DFT results

1. LiBSiO4 (space group I-4), Ni incorporated on the B sublattice (NiB), 1/5 substitution: r²SCAN+rVV10 total spin magnetic moment of the cell 3 Bohr magnetons, largest single-site spin moment (m_max) 1.899 Bohr magnetons
2. ZnCd2MgSe4 (space group R3m), As incorporated on the Se sublattice (AsSe) (next to 3 Cd and 1 Mg), 6.25% As substitution: LAK (remark: doubtful: the moment doesn't fit the electron count, so bands are partly filled on this k-mesh) total spin magnetic moment of the cell 0.778 Bohr magnetons, largest single-site spin moment (m_max) 0.234 Bohr magnetons
3. erlichmanite (OsS2), Ta incorporated on the Os sublattice (TaOs), 25% Ta substitution: SCAN (remark: doubtful) total spin magnetic moment of the cell 0.000 Bohr magnetons, largest single-site spin moment (m_max) 0.000 Bohr magnetons
4. Mg3SeTe2 (space group P63mc), Ga incorporated on the Mg sublattice (GaMg) (next to 1 Se and 3 Te), 1/18 substitution: revPBE+D3 (remark: doubtful) total spin magnetic moment of the cell 0.333 Bohr magnetons, largest single-site spin moment (m_max) 0.087 Bohr magnetons